First-principles data

Task: estimate the r²SCAN+rVV10 result for a free-standing (011) film of 3 cation layers cut from antipolar orthorhombic (Pbca) ZrO2 (indexed on a 10.1 × 5.3 × 5.1 Å cell, bare) (remark: not checked against measurements).
Answer: energy of the parent bulk crystal relative to the bulk monoclinic (P21/c) phase 21.0 meV per cation

Q: What does RPBE//r²SCAN+rVV10 give for the reaction HCl(g) → Cl(surface) + 1/2 H2(g) on Cl-passivated Si(111) slab, one Cl per top Si atom, with 1.7 Cl per square nanometre adsorbed on it (1.15 nm² slab cell) (remark: r2SCAN+rVV10 missed its lab check on metals; a rebuilt layer, which a real surface needn't reach)?
A: The average reaction energy from zero to this coverage is 1.03 eV.

Task: estimate the DFT (r2SCAN) result for the Rh/Rh via interface, fcc (111) on both sides, with 12.4 H atoms/nm² at the interface (bottom-to-top order, close-packed directions parallel, both leads aligned) (remark: an idealized interface).
Answer: average Bader charge of H atoms in the interlayer -0.10 e and nearest-neighbour H–Rh spacing (minimum) 1.95 Å

Q: What does rev-vdW-DF2 give for an adlayer of dmpd on Ru(10-11) (1.59 nm² cell, dmpd: 2,4-dimethylpentadienyl)?
A: The Φ at 0.6 adsorbates per nm² is 4.44 eV, the mean Bader charge per adsorbate at 0.6 per nm² is -0.59 e, the Φ at 1.3 adsorbates per nm² is 3.89 eV, the mean Bader charge per adsorbate at 1.3 per nm² is -0.66 e, the Φ at 1.9 adsorbates per nm² is 3.52 eV and the mean Bader charge per adsorbate at 1.9 per nm² is -0.72 e.